Simulation summary

r2SCAN gives PbMgTeO6 (P321) a volume per atom of 11.9 A^3/atom.

r2SCAN predicts that a (0001) slab of tin ditelluride (SnTe2) (P-3m1) has a specific surface energy of 0.06 J/m^2.

r2SCAN predicts that Ca3MgTe4 (I4/mmm) has a formation energy from the elements of -1.67 eV atom⁻¹.

r2SCAN gives YThSi2 (221) (C2/c) a specific surface energy of 1.12 J/m^2.

r2SCAN gives Al8Mo11ReN24 (C2) a volume per atom of 9.7 A^3/atom.

r2SCAN predicts that Y5Rh2Pd13 (P4/mmm) has a maximum magnetic moment on an individual atom of 0.63 μB, a spontaneous magnetization of 0.00 T, a magnitude of the spin polarisation P at the Fermi energy of 0.00 % and a FM stabilisation energy against the most favourable competing order of -9 meV per magnetic atom.

r2SCAN gives SrGd11Cu3ThO24 (101) (P1) (remark: may be polar) a specific surface energy of 1.05 J/m^2.

r2SCAN gives Cu6Au3Be2Zn4 (C2/m) a formation energy from the elements of -0.09 eV atom⁻¹.

r2SCAN predicts that LiFe2Ir4Ga (Pmm2) has a volume per atom of 13.5 A^3/atom.

r2SCAN gives DyTaO4 (C2/c) a formation energy from the elements of -3.58 eV atom⁻¹.

r2SCAN gives ZnZrSn5O13 (100) (C2/m) a specific surface energy of 1.15 J/m^2.

r2SCAN+D4 gives GaTeBr (11-22) (P3m1) a specific surface energy of 0.34 J/m^2.

HSE06 predicts that Gd16VSi7O40 (P1) has a theoretical bandgap energy of 3.06 eV.

r2SCAN predicts that interstitial H (H(i)) in cubic scandium(III) nitride has an E_bind (single H interstitial) of -1.06 eV, an effective volume of one added hydrogen atom of 2.6 Å3 and a change in the cell's net magnetic moment due to a single hydrogen interstitial of 0.00 μB.

r2SCAN predicts that Sc2Co3Ga (11-23) (R-3m) has a work function of 3.83 eV.

r2SCAN predicts that HfSnS3 (Pnma) has an incompressibility of 23 GPa.

r2SCAN+rVV10 predicts that KTi9SnSb10 (P6/mmm) has a formation energy from the elements of -0.48 eV atom⁻¹.

r2SCAN predicts that CaNi3ZnC (P6/mmm) (remark: +1.39 eV and +2.08 eV on other faces) has a r²SCAN ΔE_ads(C) of 1.85 eV.

r2SCAN gives Ti8SnO (C2221) a formation energy from the elements of -0.71 eV atom⁻¹.

HSE06 predicts that Y3Ta7O22 (P312) has a magnetic moment of 0.00 μB/atom.

r2SCAN predicts that CoNi2Si6 (P-3m1) has a magnetic moment of 0.00 μB/atom.

PBEsol gives Y5Ge3C (P6_3/mcm) a formation energy from the elements of -0.81 eV atom⁻¹.

r2SCANh predicts that AgZn16Ge8Si8As31 (P1) has a magnetic moment of 0.00 μB/atom.

r2SCAN predicts that Be2Si3CN4 (P21) has an effective mass of electrons of 0.53 m₀.